Calculated properties

Calculations on aq. HO₂⁻ oxidation of SiH(SiH₃)₂-SiH₃ (Si-Si bond, Si cluster model) (no extra waters treated explicitly, 1 molar etchant, oxidation in multiple steps) with DLPNO-CCSD(T)/CBS//B3LYP-D4 plus ωB97M-V/SMD solvation (remark: this method missed its lab check; with so few waters the barrier may be far off) yield a ΔG‡ at 25 °C (maximum rise in G from the reactants or any prior minimum) of 25.5 kJ/mol and a base-10 logarithm of the per-bond Eyring rate in s⁻¹ at 25 °C and an etchant concentration of 1 mol L⁻¹ of 8.3.

Calculations on the aqueous cleavage of the Si-Si bond of SiF3-Si(SiH3)2GeH3 (a cluster model of SiGe) by HF (3 further explicit waters, etchant at 1 mol/L, associative path) with PBE0-D3(BJ)/SMD//B3LYP-D4 (remark: this method missed its lab check; B3LYP-D4 and ωB97M-V disagree, so the saddle may be misplaced) yield a ΔG‡ at 25 °C (maximum rise in G from the reactants or any prior minimum) of 97.3 kJ/mol and a base-10 logarithm of the per-bond Eyring rate in s⁻¹ at 25 °C and an etchant concentration of 1 mol L⁻¹ of -4.3.

Calculations on NH₂O⁻ attack on the germanium model cluster GeH₂(GeH₃)-H in water with cleavage of the Ge–H bond (3 additional explicit water molecules, 1 M etchant, associative pathway, not the lowest path found) with r²SCAN-D4/SMD//B3LYP-D4 (remark: this method missed its lab check; ωB97M-V's barriers for Ge and SiGe are far above those from measured etch rates) yield a ΔG‡ at 25 °C (maximum rise in G from the reactants or any prior minimum) of 111.6 kJ/mol.

Calculations on the aqueous reaction Si(NH₂)F₂-N(SiH₃)₂ + H₂PO₄⁻ (Si–N scission, SiN_x cluster model) (plus 3 explicit H2O, etchant conc. 1 M, proceeding associatively) with ωB97M-V/SMD//B3LYP-D4 (remark: this method missed its lab check; rough, as its top isn't a saddle; ωB97M-V's Si-N barriers are far below those from measured etch rates) yield a ΔG‡ at 25 °C (maximum rise in G from the reactants or any prior minimum) of 30.0 kJ/mol, a base-10 logarithm of the per-bond Eyring rate in s⁻¹ at 25 °C and an etchant concentration of 1 mol L⁻¹ of 7.5 and a base-10 logarithm of the second-order rate constant per bond in L/(mol·s) from the Eyring equation at 25 °C and infinite dilution of 7.5.

With LC-ωPBE-D3(BJ)/SMD//B3LYP-D4, we obtain for F⁻-induced Si–Ge bond scission in the SiGe model cluster Si(GeH₃)(SiH₃)(OH)-GeH₃ in water (plus 3 explicit H2O, etchant conc. 1 M, proceeding associatively) (remark: this method missed its lab check; ωB97M-V's barriers for Ge and SiGe are far above those from measured etch rates) a ΔG‡ at 25 °C (maximum rise in G from the reactants or any prior minimum) of 70.3 kJ/mol and a base-10 logarithm of the per-bond Eyring rate in s⁻¹ at 25 °C and an etchant concentration of 1 mol L⁻¹ of 0.5.

With ωB97M-V/C-PCM//B3LYP-D4, we obtain for the aqueous Si–Ge oxidation reaction between H₂O₂ and the SiH₂(GeH₃)–GeH₃ molecular cluster model of SiGe (4 additional explicit water molecules, 1 M etchant, single-step oxidation) (remark: this method missed its lab check; ωB97M-V's barriers for Ge and SiGe are far above those from measured etch rates) a ΔG‡ at 25 °C (maximum rise in G from the reactants or any prior minimum) of 141.8 kJ/mol and a base-10 logarithm of the per-bond Eyring rate in s⁻¹ at 25 °C and an etchant concentration of 1 mol L⁻¹ of -12.0.

With PBE0-D3(BJ)/SMD//B3LYP-D4, we obtain for aqueous Ge–Ge hydrolysis of the germanium model cluster GeH₂(GeH₃)–GeH₃ (neat H₂O, direct path not via an adduct, 6 added explicit H₂O) (remark: this method missed its lab check; rough, as its top isn't a saddle; ωB97M-V's barriers for Ge and SiGe are far above those from measured etch rates) a ΔG‡ at 25 °C (maximum rise in G from the reactants or any prior minimum) of 161.5 kJ/mol and a log10 k (Eyring, per bond, k in s⁻¹, 25 °C, pure water) of -15.5.

Calculations on the breaking of the Ta-O bond in a cluster model of Ta₂O₅, TaO(OH)₂-OTaO(OH)₂, on reaction with HF₂⁻ in the aqueous phase (explicit solvation by 2 further H2O, 1 mol dm⁻³ etchant, mechanism in which the metal first coordinates the new ligand) with ωB97M-V/SMD//B3LYP-D4 (remark: this method missed its lab check; the metal has fewer neighbors than in many solids, so may react far more easily than its film; the metal may hold too few waters; ωB97M-V's barriers on metals are below measured ones; forms with a further bridge, which can be much lower, were left out) yield a ΔG‡ at 25 °C (maximum rise in G from the reactants or any prior minimum) of 69.9 kJ/mol and a base-10 logarithm of the per-bond Eyring rate in s⁻¹ at 25 °C and an etchant concentration of 1 mol L⁻¹ of 0.5.

With LC-ωPBE-D3(BJ)/SMD//B3LYP-D4, we obtain for the aqueous oxidation of the Ge-Si bond of GeF3-SiH3 (a cluster model of SiGe) by H2O2 (3 further explicit waters, etchant at 1 mol/L, multistep oxidation) (remark: this method missed its lab check; ωB97M-V's barriers for Ge and SiGe are far above those from measured etch rates) a ΔG‡ at 25 °C (maximum rise in G from the reactants or any prior on- or off-path minimum) of 84.4 kJ/mol and a base-10 logarithm of the per-bond Eyring rate in s⁻¹ at 25 °C and an etchant concentration of 1 mol L⁻¹ of -2.0.

Calculations on the aqueous oxidation of the Si-B bond of SiH2(OH)-BH3⁻ (a cluster model of boron-doped silicon) by H2O2 with NH3 (3 additional explicit water molecules, 1 M preassociated etchant, single-step oxidation) with ωB97M-V/SMD//B3LYP-D4 (remark: this method missed its lab check) yield a ΔG‡ at 25 °C (maximum rise in G from the reactants or any prior minimum) of 111.2 kJ/mol and a log10 of the pseudo-first-order Eyring rate constant per bond in s⁻¹ at 25 °C and 1 mol/L preassociated etchant of -6.7.

Calculations on the aqueous cleavage of the Si-O bond of Si(OSiH3)2(OH)-OH (a cluster model of SiO2) by H2F3⁻ (3 further explicit waters, etchant at 1 mol/L, an alternative to the lowest path found, associative path) with ωB97M-V/C-PCM//B3LYP-D4 (remark: this method missed its lab check) yield a ΔG‡ at 25 °C (maximum rise in G from the reactants or any prior minimum) of 53.1 kJ/mol.

With PBE0-D3(BJ)/SMD//B3LYP-D4, we obtain for the aqueous cleavage of the Si-O bond of Si(OH)3-OSO2OH (a cluster model of SiO2 in sulfuric acid) by water (helped by NH3) (plus 3 explicit H2O, etchant conc. 1 M, proceeding associatively) (remark: this method missed its lab check) a ΔG‡ at 25 °C (maximum rise in G from the reactants or any prior minimum) of 36.4 kJ/mol and a base-10 logarithm of the per-bond Eyring rate in s⁻¹ at 25 °C and an etchant concentration of 1 mol L⁻¹ of 6.4.

Calculations on the breaking of the Mo-O bond in a cluster model of MoO₃, MoO₂(OH)-OMoO₂OH, on reaction with OH⁻ in the aqueous phase (3 additional explicit water molecules, 1 M etchant, hydrolysis) with PBE0-D3(BJ)/SMD//B3LYP-D4 (remark: this method missed its lab check; the metal has fewer neighbors than in many solids, so may react far more easily than its film; the metal may hold too few waters; ωB97M-V's barriers on metals are below measured ones; forms with a further bridge, which can be much lower, were left out) yield a ΔG‡ at 25 °C (maximum rise in G from the reactants or any prior minimum) of 16.6 kJ/mol and a base-10 logarithm of the per-bond Eyring rate in s⁻¹ at 25 °C and an etchant concentration of 1 mol L⁻¹ of 9.9.

Calculations on splitting of Si(OH)F₂–CH₃ (a cluster mimicking low-k organosilica) at the Si–C bond by NH₂O⁻ under aqueous conditions (plus 3 explicit H2O, etchant conc. 1 M, proceeding associatively) with ωB97M-V/C-PCM//B3LYP-D4 (remark: this method missed its lab check) yield a ΔG‡ at 25 °C (maximum rise in G from the reactants or any prior on- or off-path minimum) of 129.8 kJ/mol and a base-10 logarithm of the per-bond Eyring rate in s⁻¹ at 25 °C and an etchant concentration of 1 mol L⁻¹ of -10.0.

Calculations on the aqueous cleavage of the Si-Ge bond of SiH-Ge at a corner of a ten-atom cage cut from silicon and capped with H, as on a (111) face, with Si elsewhere (a cluster model of SiGe) by water (+3 explicit H2O, pure H2O, associative) with LC-ωPBE-D3(BJ)/SMD//B3LYP-D4 (remark: this method missed its lab check; rough, as its top isn't a saddle; ωB97M-V's barriers for Ge and SiGe are far above those from measured etch rates) yield a ΔG‡ at 25 °C (maximum rise in G from the reactants or any prior minimum) of 140.6 kJ/mol and a log10 k (Eyring, per bond, k in s⁻¹, 25 °C, pure water) of -11.8.

Calculations on the aqueous cleavage of the Ge-N bond of GeF3-NHGe(OH)3 (a cluster model of the oxidised surface of a nitride of Ge) by acid hydrolysis with H3O⁺ (3 further explicit waters, etchant at 1 mol/L, associative path) with ωB97M-V/SMD//B3LYP-D4 (remark: this method missed its lab check; probably too high, as the hydronium must stay beside the bond) yield a ΔG‡ at 25 °C (maximum rise in G from the reactants or any prior on- or off-path minimum) of 54.9 kJ/mol and a base-10 logarithm of the per-bond Eyring rate in s⁻¹ at 25 °C and an etchant concentration of 1 mol L⁻¹ of 3.2.